formula	space group	system	theory	remark	highest optical phonon frequency at Γ [1/cm]
In$_{3}$MgO	Pm$\bar{3}$m	-	hybrid DFT (HSE06)	without LO-TO splitting	129
Bi$_{2}$CdSi	I$\bar{4}$2d	uniaxial strain ∥ [100]: +1%	DFT (r2SCAN)	without LO-TO splitting	296
AgBa$_{2}$CuN	P4/mmm	-	SevenNet-0 (machine-learned potential)	without LO-TO splitting	602
KRbS	P4$_{2}$/mmc	-	DFT-PBEsol	without LO-TO splitting	183
Co$_{3}$RuSr$_{8}$	Pm$\bar{3}$m	in the unit cell of Sr$_{8}$RuIr$_{3}$	DFT-PBEsol	without LO-TO splitting	139
Cu$_{3}$V	Pm$\bar{3}$m	-	hybrid DFT (HSE06)	without LO-TO splitting	246
ZnTlAlSeTe3	P1	-	DFT (r2SCAN)	without LO-TO splitting	332
GeK$_{2}$MgSe$_{4}$	I$\bar{4}$2m	biaxially strained by +2.4% in the (110) plane	DFT-PBEsol	without LO-TO splitting	292